First-principles data

zinc blende GaP in F-43m, Cd(Ga)-Va(P) complex, charge +1, spin 1/2, about Cs symmetry, nucleus: P with 4 Ga at 2.36 to 2.37 Å, 5.8 Å from the atom with the most spin, mean of 2 alike
functional: PBEsol on HSE06 geometries
remark: this charge is never the stable one; the isotropic part lacks core polarization; in a test radical the isotropic part was over 25% off the all-electron value
³¹P isotropic hyperfine interaction a_iso: 15.6 MHz
³¹P anisotropic hyperfine coupling constant b (A∥ = a + 2b): 1.79 MHz

zinc blende InP, N(P)-Va(P) complex, charge 0, spin 1/2, about C1 symmetry, nucleus: P with 4 In at 2.54 to 2.58 Å, 6.64 Å from the atom with the most spin
functional: r2SCAN on HSE06 geometries
remark: this charge is never the stable one; the isotropic part lacks core polarization
³¹P isotropic hyperfine interaction a_iso: 76.2 MHz
³¹P anisotropic hyperfine coupling constant b (A∥ = a + 2b): 7.59 MHz